First-principles data

trigonal Mo$_{2}$TeSe$_{2}$S (P3m1, no. 156); r2SCAN with spin–orbit coupling (remark: The undoped crystal's own electrons and holes change the coefficient by 10 μV/K or more up to 10²⁰ per cm³ at 300 K, up to 10²⁰ at 600 K and up to 10²¹ at 900 K, and the second set's often at heavier doping and lower temperature too. Those values hang on the overlap, and on giving electrons and holes the same relaxation time. r2SCAN can close a real gap. HSE06 gives these bands no gap); σ$_{a}$/τ (undoped, 300 K) 7.9 ×10¹⁸ per Ω m s; σ$_{a}$/τ (undoped, 600 K) 11 ×10¹⁸ per Ω m s; σ$_{a}$/τ (undoped, 900 K) 14 ×10¹⁸ per Ω m s
tetragonal AlGaSb$_{2}$ (I-42d, no. 122); HSE06 with spin–orbit coupling; ratio of electrical conductivity to relaxation time at 600 K without doping 4.7e-05 ×10¹⁸ per Ω m s; ratio of electrical conductivity to relaxation time at 900 K without doping 0.0052 ×10¹⁸ per Ω m s
Ba3CaBi2O9 (P-3m1); r2SCAN with spin–orbit coupling (remark: The undoped crystal's own electrons and holes change the coefficient by 10 μV/K or more up to 10¹⁹ per cm³ at 600 K and up to 10²⁰ at 900 K, and the second set's often at heavier doping and lower temperature too. Those values, of which some even have their sign reversed, hang on the gap, and on giving electrons and holes the same relaxation time. r2SCAN usually makes a gap too narrow. HSE06 gives these bands a gap of 1.38 eV); ratio of electrical conductivity to relaxation time at room temperature without doping 0.00012 ×10¹⁸ per Ω m s; ratio of electrical conductivity to relaxation time at 600 K without doping 0.064 ×10¹⁸ per Ω m s; ratio of electrical conductivity to relaxation time at 900 K without doping 0.62 ×10¹⁸ per Ω m s
B1 ScP; HSE06 with spin–orbit coupling; ratio of electrical conductivity to relaxation time at room temperature without doping 130 ×10¹⁸ per Ω m s; ratio of electrical conductivity to relaxation time at 600 K without doping 130 ×10¹⁸ per Ω m s; ratio of electrical conductivity to relaxation time at 900 K without doping 130 ×10¹⁸ per Ω m s